DFT results

crystal & symmetry & case & functional & remark & A_iso(¹⁷⁷Hf) [MHz] & axial part (A∥ − A_iso)/2 of the ¹⁷⁷Hf hyperfine tensor [MHz] \\
\hline
monoclinic HfO2 & P21/c & Sr on Hf's site next to interstitial H, charge 0, spin 1/2, about C1 symmetry, nucleus: Hf with 7 O at 2.03 to 2.28 Å, 3.91 Å from the atom with the most spin & HSE06 hybrid DFT & this charge is never the stable one; the isotropic part lacks core polarization & 8.33 & 3.39 \\